V₂SrP₄O₁₄ (P1̄) / PBEsol+U / net magnetic moment 0.19 μB per atom
NiVAs2 (Pmn21), +0.8% uniaxial strain along [100] / PBEsol / net magnetic moment 0.21 μB per atom